Calculated properties

| crystal | functional | remark | result |
|---|---|---|---|
| rhombohedral KDyS₂(101̄4) on SiC(110) [F4̄3m] | r2SCAN+rVV10 | - | W_sep 1.35 J/m2; shortest interatomic distance across the interface 2.30 Å; interfacial dipole energy -2.00 eV |
| trigonal HfSe₂(0001) on cubic ZrO₂(111) | r2SCAN+rVV10 | - | W_sep 0.448 J/m2; shortest interatomic distance across the interface 3.33 Å; interfacial dipole energy -0.601 eV |
| Fm-3m PbSe(100) on R-3m Sb2Te3(0001), fit 2 | r2SCAN+rVV10 | - | W_sep 0.342 J/m2; shortest interatomic distance across the interface 3.49 Å; interfacial dipole energy -0.0429 eV |
| CsCl-type HoHg(100) on cubic TiN(100) | r2SCAN+rVV10 | - | W_sep 1.98 J/m2; shortest interatomic distance across the interface 2.33 Å; interfacial contact potential 0.493 eV |
| rhombohedral Ni₃S₂(213̄1) on tetragonal Nd₂O₂Te(103) | r2SCAN+rVV10 | this method failed a lab check: work of separation | W_sep 0.671 J/m2 |
| tetragonal Fe₂B(001) on fcc Cu(100) | r2SCAN+rVV10 | - | W_sep 4.24 J/m2; shortest interatomic distance across the interface 2.21 Å; interfacial contact potential 0.883 eV |
| rock-salt MgO(100) on half-Heusler HoNiSb(100) | r2SCAN+rVV10 | - | W_sep 0.810 J/m2; shortest interatomic distance across the interface 2.00 Å; interfacial dipole energy -1.39 eV |
| fluorite CaF₂(110) on tetragonal PbTiO₃(100) | r2SCAN+rVV10 | - | W_sep 1.36 J/m2; shortest interatomic distance across the interface 2.07 Å; interfacial dipole energy -1.04 eV |
| bcc Li(110) on hexagonal NbAu₂(112̄0), lattice match 2 | r2SCAN+rVV10 | - | W_sep 2.62 J/m2; shortest interatomic distance across the interface 2.56 Å; interfacial contact potential -1.80 eV |
| Pm-3m BaNbO3(100) on P4/mmm TiAlN2(001) [rock salt (100)] | r2SCAN+rVV10 | - | W_sep 3.97 J/m2; shortest interatomic distance across the interface 2.08 Å; interfacial contact potential 0.941 eV |
| cubic GaAs(111)B on tetragonal TeO₂(100) | r2SCAN+rVV10 | - | W_sep 0.953 J/m2; shortest interatomic distance across the interface 1.82 Å; interfacial dipole energy 0.920 eV |
| L12 ScRh₃(100) on fcc Au(111), lattice match 2 | r2SCAN+rVV10 | - | W_sep 3.61 J/m2; shortest interatomic distance across the interface 2.80 Å; interfacial contact potential -0.753 eV |
| rhombohedral KLuS₂(0001) on tetragonal CuInS₂(101) | r2SCAN+rVV10 | - | W_sep 0.295 J/m2; shortest interatomic distance across the interface 3.05 Å; interfacial dipole energy -2.99 eV |
| MAX-phase Ti₂AlN(0001) on hexagonal WS₂(0001) | r2SCAN+rVV10 | this method failed a lab check: work of separation | W_sep 1.69 J/m2 |
| P63/mmc La(0001) on P-6m2 ZrTe(11-20) | r2SCAN+rVV10 | - | W_sep 2.06 J/m2; shortest interatomic distance across the interface 3.23 Å; interfacial contact potential -0.354 eV |
| tetragonal AgAlS₂(101) on tetragonal SrHCl(001) | r2SCAN+rVV10 | - | W_sep 0.257 J/m2; shortest interatomic distance across the interface 2.32 Å; interfacial dipole energy 0.931 eV |
| orthorhombic Ru₄Si₃(001) on rhombohedral Ni₃S₂(101̄1) | r2SCAN+rVV10 | - | W_sep 2.54 J/m2; shortest interatomic distance across the interface 2.26 Å; interfacial contact potential -0.137 eV |
| tetragonal SnO(001) on orthorhombic InPO₄(011) | r2SCAN+rVV10 | - | W_sep 0.216 J/m2; shortest interatomic distance across the interface 2.22 Å; interfacial dipole energy -1.06 eV |
| hexagonal WSe₂(0001) on trigonal Ge₂Sb₂Te₅(0001) | r2SCAN+rVV10 | - | W_sep 0.285 J/m2; shortest interatomic distance across the interface 3.66 Å; interfacial dipole energy -0.00769 eV |
| P4/mmm MnPt(110) on R-3m RbSmO2(10-14) | r2SCAN+rVV10 | this method failed a lab check: work of separation | W_sep 1.43 J/m2 |
| P41212 TeO2(110) on P-3m1 HfSe2(0001) | r2SCAN+rVV10 | - | W_sep 0.206 J/m2; shortest interatomic distance across the interface 3.28 Å; interfacial dipole energy 0.0274 eV |
| hexagonal CaP(101̄0) on tetragonal BaSrTi₂O₆(100) [perovskite (110)] | r2SCAN+rVV10 | - | W_sep 1.30 J/m2; shortest interatomic distance across the interface 1.67 Å; interfacial dipole energy -1.39 eV |
| AuCu3-type TmIn₃(111) on rhombohedral NiBr₂(0001) | r2SCAN+rVV10 | this method failed a lab check: work of separation | W_sep 0.496 J/m2 |
| Pm-3m Sc3InN(111) on C2/m NbTe2(20-1) | r2SCAN+rVV10 | - | W_sep 1.71 J/m2; shortest interatomic distance across the interface 2.90 Å; interfacial contact potential -0.971 eV |